First-principles data

| Compound | Symmetry | Theory | Average distance from V to its 3 nearest neighbors [Å] |
|---|---|---|---|
| V2MoRuCN | C2 | r2SCAN meta-GGA | 2.043 |